Calculated properties

[transition-state theory on optB88-vdW//r2SCAN+rVV10] bare copper(111), HfI4 adsorbed on a full inhibitor layer of acetic acid (bound by AcOH → C2H3O2* + ½ H2; 6.7 per nm²), 1.48 nm² cell (remark: not checked against measurements; with estimated vibrations): log10 of the rate constant of molecular desorption in s⁻¹ (150 °C) = 12.2
[transition-state theory on rev-vdW-DF2//r2SCAN+rVV10] Cu2O(100) with 5.6 bridging OH per nm² (a model of copper's native oxide), tetrakis(dimethylamido)hafnium adsorbed on a full inhibitor layer of 3-hexyne (bound by hexyne + H* → C6H11*; 2.8 per nm²), less one molecule per cell,, 1.43 nm² cell (remark: not checked against measurements; with estimated vibrations): log10 of the rate constant of molecular desorption in s⁻¹ (150 °C) = 11.9
[transition-state theory on HSE06-D3(BJ)//r2SCAN+rVV10] Si(100)-(2×1), with one Cl on each dimer atom, MoO2Cl2 adsorbed, 1.18 nm² cell (remark: not checked against measurements): log10 of the rate constant of molecular desorption in s⁻¹ (150 °C) = 12.7
[transition-state theory on HSE06-D3(BJ)//r2SCAN+rVV10] amorphous HfO2 with 6.7 OH per nm², MoO2Cl2 adsorbed on a full inhibitor layer of 3-hexyne (bound by hexyne + H* → C6H11*; 2.5 per nm²), 1.19 nm² cell (remark: not checked against measurements; one patch of a glass that a learned potential made; with estimated vibrations): log10 of the rate constant of molecular desorption in s⁻¹ (250 °C) = 12.9
[transition-state theory on optB88-vdW//r2SCAN+rVV10] clean (100)-oriented TiN surface, bis(tert-butylimido)bis(dimethylamido)molybdenum adsorbed on a full inhibitor layer of butanethiol (bound by BuSH → C4H9S* + ½ H2; 5.6 per nm²), less one molecule per cell,, 1.78 nm² cell (remark: not checked against measurements; its electronic state is in doubt; the reference layer relaxed to a lower form; with estimated vibrations): log10 of the rate constant of molecular desorption in s⁻¹ (150 °C) = 9.3, log10 of the rate constant of molecular desorption in s⁻¹ (250 °C) = 11.3, log10 of the rate constant of molecular desorption in s⁻¹ (350 °C) = 12.6
[transition-state theory on rev-vdW-DF2//r2SCAN+rVV10] methylated amorphous SiO2 (a model of SiOCH), with 2.8 Si-CH3 and 1.4 OH per nm², carrying the product of O-H* + Ru(tmm)(CO)3 → O-Ru(CO)3(tmm·H)*, H2 adsorbed, 1.45 nm² cell (remark: not checked against measurements; one patch of a glass that a learned potential made; the precursor's own reaction is doubtful; the slab may have a lower form): log10 of the rate constant of molecular desorption in s⁻¹ (150 °C) = 12.9, log10 of the rate constant of molecular desorption in s⁻¹ (250 °C) = 12.9, log10 of the rate constant of molecular desorption in s⁻¹ (350 °C) = 12.8, log10 of the rate constant of molecular desorption in s⁻¹ (450 °C) = 12.7
[transition-state theory on optB88-vdW//r2SCAN+rVV10] amorphous TiO2 with 4.1 OH per nm², tricarbonyl(trimethylenemethane)ruthenium adsorbed on a full inhibitor layer of 3-hexyne (bound by hexyne + H* → C6H11*; 2.7 per nm²), 1.46 nm² cell (remark: not checked against measurements; one patch of a glass that a learned potential made; with estimated vibrations): log10 of the rate constant of molecular desorption in s⁻¹ (150 °C) = 11.1, log10 of the rate constant of molecular desorption in s⁻¹ (250 °C) = 12.3
[transition-state theory on optB88-vdW//r2SCAN+rVV10] bare Mo(110), tetrakis(dimethylamido)molybdenum adsorbed on a full inhibitor layer of bis(dimethylamino)dimethylsilane (bound by SiMe2(NMe2)2 → SiC6H17N2* + ½ H2; 2.0 per nm²), 1.54 nm² cell (remark: not checked against measurements; its electronic state is in doubt; with estimated vibrations): log10 of the rate constant of molecular desorption in s⁻¹ (150 °C) = 11.4, log10 of the rate constant of molecular desorption in s⁻¹ (250 °C) = 12.8
[transition-state theory on optB88-vdW//r2SCAN+rVV10] bare tungsten(110), tetrakis(tert-butoxo)hafnium adsorbed on a full inhibitor layer of bis(dimethylamino)dimethylsilane (bound by SiMe2(NMe2)2 → SiC4H12N* + C2H6N*; 1.3 per nm²), 1.48 nm² cell (remark: not checked against measurements; with estimated vibrations): log10 of the rate constant of molecular desorption in s⁻¹ (150 °C) = 8.2, log10 of the rate constant of molecular desorption in s⁻¹ (250 °C) = 10.7, log10 of the rate constant of molecular desorption in s⁻¹ (350 °C) = 12.3
[transition-state theory on r2SCAN+rVV10] a-Si3N4 slab terminated by NH2 (4.3 nm⁻²) and NH (4.3 nm⁻²), MoCl5 adsorbed on a full inhibitor layer of methanesulfonic acid (bound by MeSO3H + NH2* → CH3SO3* + NH3; 3.4 per nm²), 1.16 nm² cell (remark: not checked against measurements; one patch of a glass that a learned potential made; the slab has a lower form; with estimated vibrations): log10 of the rate constant of molecular desorption in s⁻¹ (250 °C) = 11.6
[transition-state theory on HSE06-D3(BJ)//r2SCAN+rVV10] hydroxylated m-ZrO2(-111) surface (4.5 bridging OH/nm²), MoCl5 adsorbed on a full inhibitor layer of trimethoxy(propyl)silane (bound by Si(nPr)(OMe)3 + H* → SiC5H13O2* + CH4O; 2.3 per nm²), 1.33 nm² cell (remark: not checked against measurements; with estimated vibrations): log10 of the rate constant of molecular desorption in s⁻¹ (250 °C) = 11.6, log10 of the rate constant of molecular desorption in s⁻¹ (400 °C) = 12.7
[transition-state theory on HSE06-D3(BJ)//r2SCAN+rVV10] amorphous Al2O3 surface bearing 7.2 OH groups per nm², HfCl4 adsorbed on a full inhibitor layer of aniline (bound by aniline + OH* → C6H6N* + H2O; 4.5 per nm²), 1.11 nm² cell (remark: not checked against measurements; one patch of a glass that a learned potential made; the slab has a lower form; with estimated vibrations): log10 of the rate constant of molecular desorption in s⁻¹ (150 °C) = 12.5
[transition-state theory on optB88-vdW//r2SCAN+rVV10] bare Ru(0001), tricarbonyl(1,3-cyclohexadiene)ruthenium adsorbed on a full inhibitor layer of 3-hexyne (bound by hexyne → C6H9* + ½ H2; 3.2 per nm²), 1.57 nm² cell (remark: not checked against measurements; with estimated vibrations): log10 of the rate constant of molecular desorption in s⁻¹ (150 °C) = 12.2
[transition-state theory on optB88-vdW//r2SCAN+rVV10] Ge(100)-(2×1):H with one H per dimer atom, GeCl4 adsorbed, 1.28 nm² cell (remark: not checked against measurements): log10 of the rate constant of molecular desorption in s⁻¹ (150 °C) = 11.6, log10 of the rate constant of molecular desorption in s⁻¹ (250 °C) = 12.4, log10 of the rate constant of molecular desorption in s⁻¹ (350 °C) = 12.9
[transition-state theory on optB88-vdW//r2SCAN+rVV10] bare platinum(111), MoO2Cl2 adsorbed on a full inhibitor layer of ethanol (bound by EtOH → C2H5O* + ½ H2; 4.2 per nm²), 1.67 nm² cell (remark: not checked against measurements; the reference layer relaxed to a lower form; with estimated vibrations): log10 of the rate constant of molecular desorption in s⁻¹ (250 °C) = 13.0
[transition-state theory on r2SCAN+rVV10] amorphous InGaZnO4 surface bearing 6.9 OH groups per nm², tetrakis(dimethylamido)hafnium adsorbed on a full inhibitor layer of butanethiol (bound by BuSH + OH* → C4H9S* + H2O; 5.2 per nm²), 1.16 nm² cell (remark: not checked against measurements; one patch of a glass that a learned potential made; the slab has a lower form; with estimated vibrations): log10 of the rate constant of molecular desorption in s⁻¹ (150 °C) = 11.9
[transition-state theory on rev-vdW-DF2//r2SCAN+rVV10] amorphous MoO3 with 4.1 OH per nm² (a model of molybdenum's native oxide), MoCl5 adsorbed on a full inhibitor layer of 3-hexyne (bound by hexyne + H* → C6H11*; 2.7 per nm²), less one molecule per cell,, 1.46 nm² cell (remark: not checked against measurements; one patch of a glass that a learned potential made; with estimated vibrations): log10 of the rate constant of molecular desorption in s⁻¹ (250 °C) = 12.4